Computed values

Mg36MnIr17 (P4/mmm) by r²SCAN → bulk modulus 79 GPa
ZnMoN2 (P63mc) by r²SCAN → net magnetic moment 0.0 μB/atom
Au2Sb3 (R-3m), (10-11) slab by r2SCAN+D4 → work function 4.9 eV
Gd3Fe2Ni7 (R-3m) by r²SCAN → largest atomic moment 7.22 μB, magnetisation 0.98 T, size of the spin polarisation at Fermi level 45 %, lead of parallel spins over the best other order -86 meV per magnetic atom